formula & space group & theory & remark & energy of mixing from Ga2O3 and Gd2O3 in the C2/m structure [meV/atom] \\
\hline
GaGd$_{3}$O$_{6}$ & Cm, monoclinic & SevenNet-0 (machine-learned potential) & doubtful: the cell and its end members may not have kept one structure & 109.9 \\